First-principles data

formula; symmetry; case; theory; density of states within about 0.2 eV of the Fermi level [states/eV per atom]
SrRh2Ga2; P4/nmm; (100) facet, 6.5 Å film; r2SCAN; 0.434
Hf4CuP; P4/mcc; (101) facet, 8.1 Å film; HSE06; 0.532